Within r2SCAN meta-GGA, the (101) surface of Ni4Cu5 in I4/mmm (9.5 Å film) is found to have a computed VBM–CBM gap of 0.00 eV.
I substituting for Br in Ba3InSe4Br in Fmmm (1 in 4) was studied in r2SCAN meta-GGA, where its lattice parameter a equals 12.45 Å, its b-axis length equals 12.45 Å, its unit-cell parameter c equals 15.03 Å, its mean distance between the dopant and its 4 nearest neighbours equals 3.426 Å and its volumetric strain based on volume per atom equals 1.053 %.
the (11-20) Zn$_{2}$Hg$_{2}$S$_{3}$Te surface in P3m1 (6.1-Å-thick slab) was studied in HSE06 hybrid DFT, where its electron affinity χ equals 3.76 eV.
Within PBEsol+SOC, the (11-20) PtGdP surface in P-6m2 (4.1-Å-thick slab) is found to have a near-Fermi-level density of states (DOS, window half-width ≈ 0.2 eV) of 0.690 states/eV per atom, a largest atomic spin magnetic moment of 6.712 μB and a highest atom-resolved orbital moment m$_{L}$ in absolute value of 0.099 μB.
HBiSe$_{2}$O$_{6}$ in Cmc2$_{1}$ was studied in SevenNet-l3i5+D3(BJ) (machine-learned potential), where its formation energy from the elements equals -0.95 eV per atom.
Within r2SCAN meta-GGA, VLi$_{3}$S$_{3}$Se in R3m is found to have an electron effective mass m* of 2.22 m₀.
V$_{Ni}^{0}$ in GaNi$_{2}$AgF$_{8}$ in Cmmm (24-atom simulation cell) was studied in HSE06 hybrid DFT, where its computed widest gap in the density of states around E$_{F}$ equals 2.483 eV, its computed E$_{LUMO}$ − E$_{HOMO}$ equals 1.659 eV, its cell spin magnetic moment equals 4 μB and its largest atomic spin magnetic moment equals 1.812 μB.
Within HSE06 hybrid DFT, the (0 0 1) Nb$_{3}$Ti$_{4}$ surface in I4/mmm (11.1-Å-thick slab) is found to have a computed VBM–CBM gap of 0.00 eV.
the (0 1 0) AlSr$_{2}$GeP surface in P2$_{1}$/m (4.2-Å-thick slab) was studied in HSE06 hybrid DFT, where its electron affinity χ equals 1.84 eV.
Within MACE-MPA-0 (machine-learned potential), Ga$_{3}$Co$_{2}$La$_{3}$ in C2/m is found to have a lowest zone-centre optic mode frequency (negative when imaginary) of 37.12 cm^-1.
Li$_{Hf}$ in cotunnite HfO$_{2}$ (1 of 8 replaced) was studied in PBEsol+SOC, where its computed widest gap in the density of states around E$_{F}$ equals 3.425 eV and its computed E$_{LUMO}$ − E$_{HOMO}$ equals 0.000 eV. As measured, HfO2 (phase not stated) has a band gap of 5.6 eV (approximate, gate dielectric).
Within PET-MAD-S 1.6 (machine-learned potential), IrTiSc in P-62m is found to have a mean atomic volume of 18.0 Å³/atom.
Within DFT (PBEsol), the (101) surface of V2MnRu3 in P4/mmm (8.5 Å film) (remark: not the ground state) is found to have a net magnetization of 0.61 μB/atom.
Within DFT-LDA, the (1 0 1) Zn$_{5}$Ag$_{4}$Pd surface in P4/mmm (12.1-Å-thick slab) (remark: doubtful: it includes the strain energy of another functional's geometry) is found to have a surface energy per unit area of 1.83 J/m².
Au$_{Sn}$ in berndtite (SnS$_{2}$) in P-3m1 (1 of 9 replaced) was studied in optB88-vdW (remark: doubtful), where its cell spin magnetic moment equals 0.331 μB and its largest atomic spin magnetic moment equals 0.070 μB.
rock salt SnTe was studied in HSE06 hybrid DFT, where its computed widest gap in the density of states around E$_{F}$ equals 0.236 eV and its computed E$_{LUMO}$ − E$_{HOMO}$ equals 0.236 eV. When SnTe (Fm-3m) is measured, the band gap is 0.3 eV (0 K).